{"compound": "a-Si27.5Al5.3Na2.9O64.3", "method": "r2SCAN+rVV10", "remark": "a learned potential made the glass; the cells have voids; this method failed its lab check; its conductivities tend to be low", "thermal conductivity at 300 K from Allen-Feldman theory [W/(m K)]": 0.871, "thermal diffusivity α at 300 K [mm²/s]": 0.502}
{"compound": "a-Sn19.5In16.6O63.9", "method": "r2SCAN+rVV10", "remark": "a learned potential made the glass; this method failed its lab check; its conductivities tend to be low", "thermal conductivity at 300 K from Allen-Feldman theory [W/(m K)]": 0.803, "thermal diffusivity α at 300 K [mm²/s]": 0.326}
{"compound": "a-Al30.3Ti8.1O61.6", "method": "r2SCAN+rVV10", "remark": "a learned potential made the glass; this method failed its lab check; its conductivities tend to be low", "thermal conductivity at 300 K from Allen-Feldman theory [W/(m K)]": 1.45, "thermal diffusivity α at 300 K [mm²/s]": 0.570}
{"compound": "a-Ta26.8Ti2O71.1", "method": "r2SCAN+rVV10", "remark": "a learned potential made the glass; this method failed its lab check; its conductivities tend to be low", "thermal conductivity at 300 K from Allen-Feldman theory [W/(m K)]": 0.675, "thermal diffusivity α at 300 K [mm²/s]": 0.309}
{"compound": "a-GaGeAsSe (atomic ratio Ga:Ge:As:Se = 20:25:6:49)", "method": "r2SCAN+rVV10", "remark": "a learned potential made the glass; this method failed its lab check; its conductivities tend to be low", "thermal conductivity at 300 K from Allen-Feldman theory [W/(m K)]": 0.222, "thermal diffusivity α at 300 K [mm²/s]": 0.147}
{"compound": "amorphous Zr40Hf39Al21 oxynitride with 7% N", "method": "r2SCAN+rVV10", "remark": "a learned potential made the glass; this method failed its lab check; its conductivities tend to be low", "thermal conductivity at 300 K from Allen-Feldman theory [W/(m K)]": 0.935, "thermal diffusivity α at 300 K [mm²/s]": 0.371}
{"compound": "a-SiSe (atomic ratio Si:Se = 48:52)", "method": "r2SCAN+rVV10", "remark": "a learned potential made the glass; this method failed its lab check; its conductivities tend to be low", "thermal conductivity at 300 K from Allen-Feldman theory [W/(m K)]": 0.201, "thermal diffusivity α at 300 K [mm²/s]": 0.156}
{"compound": "a-GeTeSe (atomic ratio Ge:Te:Se = 44:12:44)", "method": "r2SCAN+rVV10", "remark": "a learned potential made the glass; this method failed its lab check; its conductivities tend to be low", "thermal conductivity at 300 K from Allen-Feldman theory [W/(m K)]": 0.174, "thermal diffusivity α at 300 K [mm²/s]": 0.125}
{"compound": "a-La21Ti15.8O63.2", "method": "r2SCAN+rVV10", "remark": "a learned potential made the glass; this method failed its lab check; its conductivities tend to be low", "thermal conductivity at 300 K from Allen-Feldman theory [W/(m K)]": 0.763, "thermal diffusivity α at 300 K [mm²/s]": 0.334}
{"compound": "a-Ga30.3Si8.1O61.6", "method": "r2SCAN+rVV10", "remark": "a learned potential made the glass; this method failed its lab check; its conductivities tend to be low", "thermal conductivity at 300 K from Allen-Feldman theory [W/(m K)]": 0.763, "thermal diffusivity α at 300 K [mm²/s]": 0.328}
{"compound": "a-GeAsTeSe (atomic ratio Ge:As:Te:Se = 25:14:33:28)", "method": "r2SCAN+rVV10", "remark": "a learned potential made the glass; this method failed its lab check; its conductivities tend to be low", "thermal conductivity at 300 K from Allen-Feldman theory [W/(m K)]": 0.132, "thermal diffusivity α at 300 K [mm²/s]": 0.107}
{"compound": "a-SbTe (atomic ratio Sb:Te = 32:68)", "method": "r2SCAN+rVV10", "remark": "a learned potential made the glass; this method failed its lab check; its conductivities tend to be low", "thermal conductivity at 300 K from Allen-Feldman theory [W/(m K)]": 0.173, "thermal diffusivity α at 300 K [mm²/s]": 0.151}
{"compound": "a-Zn29.3Ge10.9In3.5O56.3", "method": "r2SCAN+rVV10", "remark": "a learned potential made the glass; this method failed its lab check; its conductivities tend to be low", "thermal conductivity at 300 K from Allen-Feldman theory [W/(m K)]": 0.703, "thermal diffusivity α at 300 K [mm²/s]": 0.279}
{"compound": "amorphous Ge33Te67", "method": "r2SCAN+rVV10", "remark": "a learned potential made the glass; this method failed its lab check; its conductivities tend to be low", "thermal conductivity at 300 K from Allen-Feldman theory [W/(m K)]": 0.139, "thermal diffusivity α at 300 K [mm²/s]": 0.116}
{"compound": "a-Si25.2Al9.8O65", "method": "r2SCAN+rVV10", "remark": "a learned potential made the glass; this method failed its lab check; its conductivities tend to be low", "thermal conductivity at 300 K from Allen-Feldman theory [W/(m K)]": 0.938, "thermal diffusivity α at 300 K [mm²/s]": 0.525}
{"compound": "a-Sn23.5Zn9.7In4.1O62.8", "method": "r2SCAN+rVV10", "remark": "a learned potential made the glass; this method failed its lab check; its conductivities tend to be low", "thermal conductivity at 300 K from Allen-Feldman theory [W/(m K)]": 0.815, "thermal diffusivity α at 300 K [mm²/s]": 0.322}
{"compound": "a-SbTeSe (atomic ratio Sb:Te:Se = 32:50:18)", "method": "r2SCAN+rVV10", "remark": "a learned potential made the glass; this method failed its lab check; its conductivities tend to be low", "thermal conductivity at 300 K from Allen-Feldman theory [W/(m K)]": 0.160, "thermal diffusivity α at 300 K [mm²/s]": 0.135}
{"compound": "a-GeAsSbTe (atomic ratio Ge:As:Sb:Te = 14:8:14:64)", "method": "r2SCAN+rVV10", "remark": "a learned potential made the glass; this method failed its lab check; its conductivities tend to be low", "thermal conductivity at 300 K from Allen-Feldman theory [W/(m K)]": 0.145, "thermal diffusivity α at 300 K [mm²/s]": 0.123}
{"compound": "a-SiAsSe (atomic ratio Si:As:Se = 23:27:50)", "method": "r2SCAN+rVV10", "remark": "a learned potential made the glass; this method failed its lab check; its conductivities tend to be low", "thermal conductivity at 300 K from Allen-Feldman theory [W/(m K)]": 0.148, "thermal diffusivity α at 300 K [mm²/s]": 0.116}
{"compound": "amorphous Ga30Ge30W20Zn20 oxide", "method": "r2SCAN+rVV10", "remark": "a learned potential made the glass; this method failed its lab check; its conductivities tend to be low", "thermal conductivity at 300 K from Allen-Feldman theory [W/(m K)]": 0.572, "thermal diffusivity α at 300 K [mm²/s]": 0.263}
{"compound": "amorphous Ta56Nb30Bi14 oxide", "method": "r2SCAN+rVV10", "remark": "a learned potential made the glass; this method failed its lab check; its conductivities tend to be low", "thermal conductivity at 300 K from Allen-Feldman theory [W/(m K)]": 0.631, "thermal diffusivity α at 300 K [mm²/s]": 0.295}
{"compound": "a-In26.5Mg8.7Zn8.2O56.6", "method": "r2SCAN+rVV10", "remark": "a learned potential made the glass; this method failed its lab check; its conductivities tend to be low", "thermal conductivity at 300 K from Allen-Feldman theory [W/(m K)]": 0.763, "thermal diffusivity α at 300 K [mm²/s]": 0.301}
{"compound": "a-Al26.8Ti11O62.2", "method": "r2SCAN+rVV10", "remark": "a learned potential made the glass; this method failed its lab check; its conductivities tend to be low", "thermal conductivity at 300 K from Allen-Feldman theory [W/(m K)]": 1.41, "thermal diffusivity α at 300 K [mm²/s]": 0.551}
{"compound": "a-Zn16.5Ga16In10.8O56.7", "method": "r2SCAN+rVV10", "remark": "a learned potential made the glass; this method failed its lab check; its conductivities tend to be low", "thermal conductivity at 300 K from Allen-Feldman theory [W/(m K)]": 0.771, "thermal diffusivity α at 300 K [mm²/s]": 0.302}
{"compound": "a-Hf20.3Si13O66.7", "method": "r2SCAN+rVV10", "remark": "a learned potential made the glass; this method failed its lab check; its conductivities tend to be low", "thermal conductivity at 300 K from Allen-Feldman theory [W/(m K)]": 0.673, "thermal diffusivity α at 300 K [mm²/s]": 0.296}
{"compound": "a-Hf–Si–Al–O–N (28.6 at.% Hf, 7.4 at.% Si, 2.7 at.% Al, 31.9 at.% O and 29.4 at.% N)", "method": "r2SCAN+rVV10", "remark": "a learned potential made the glass; this method failed its lab check; its conductivities tend to be low", "thermal conductivity at 300 K from Allen-Feldman theory [W/(m K)]": 0.728, "thermal diffusivity α at 300 K [mm²/s]": 0.310}
{"compound": "a-Al28.2Sr9.4K7.2O55.3", "method": "r2SCAN+rVV10", "remark": "a learned potential made the glass; this method failed its lab check; its conductivities tend to be low", "thermal conductivity at 300 K from Allen-Feldman theory [W/(m K)]": 0.798, "thermal diffusivity α at 300 K [mm²/s]": 0.396}
{"compound": "a-SbTeSe (atomic ratio Sb:Te:Se = 15:10:75)", "method": "r2SCAN+rVV10", "remark": "a learned potential made the glass; this method failed its lab check; its conductivities tend to be low", "thermal conductivity at 300 K from Allen-Feldman theory [W/(m K)]": 0.144, "thermal diffusivity α at 300 K [mm²/s]": 0.112}
{"compound": "amorphous Si77Ca23 oxynitride with 52% N", "method": "r2SCAN+rVV10", "remark": "a learned potential made the glass; this method failed its lab check; its conductivities tend to be low", "thermal conductivity at 300 K from Allen-Feldman theory [W/(m K)]": 0.981, "thermal diffusivity α at 300 K [mm²/s]": 0.493}
{"compound": "a-Hf22.2Ba16.7O61.1", "method": "r2SCAN+rVV10", "remark": "a learned potential made the glass; this method failed its lab check; its conductivities tend to be low", "thermal conductivity at 300 K from Allen-Feldman theory [W/(m K)]": 0.568, "thermal diffusivity α at 300 K [mm²/s]": 0.281}
{"compound": "a-GeAsSe (atomic ratio Ge:As:Se = 32.5:10:57.5)", "method": "r2SCAN+rVV10", "remark": "a learned potential made the glass; this method failed its lab check; its conductivities tend to be low", "thermal conductivity at 300 K from Allen-Feldman theory [W/(m K)]": 0.165, "thermal diffusivity α at 300 K [mm²/s]": 0.121}
{"compound": "amorphous Lu50Ta50 oxide", "method": "r2SCAN+rVV10", "remark": "a learned potential made the glass; this method failed its lab check; its conductivities tend to be low", "thermal conductivity at 300 K from Allen-Feldman theory [W/(m K)]": 0.667, "thermal diffusivity α at 300 K [mm²/s]": 0.286}